First-principles data

r2SCAN+rVV10 shifted to the HSE06 gap predicts that IrPSeS3 in C2/m, No. 12 has a theoretical onset above band gap of 0.26 eV, an onset of direct absorption at 10 per μm of 2.83 eV, a direct absorption at 589 nm of 0.00 per μm and an efficiency of an ideal solar cell 0.5 μm thick by direct absorption of 10.2 %.

r2SCAN+rVV10 shifted to the HSE06 gap gives C16H14N4O3S in P-1 a theoretical onset above band gap of 1.30 eV, an onset of direct absorption at 10 per μm of 3.83 eV, a direct absorption at 589 nm of 0.00 per μm and an efficiency of an ideal solar cell 0.5 μm thick by direct absorption of 5.6 %.

r2SCAN shifted to the HSE06 gap gives Co3K2S4 in Fmmm, No. 69 a theoretical onset above band gap of 0.50 eV, an onset of direct absorption at 10 per μm of 2.99 eV, a direct absorption at 589 nm of 0.00 per μm and an efficiency of an ideal solar cell 0.5 μm thick by direct absorption of 5.0 %.

r2SCAN shifted to the HSE06 gap gives Pu2CuBa3O9 in C2/m, No. 12 a theoretical onset above band gap of 0.21 eV, an onset of direct absorption at 10 per μm of 3.38 eV, a direct absorption at 589 nm of 0.00 per μm and an efficiency of an ideal solar cell 0.5 μm thick by direct absorption of 5.3 %.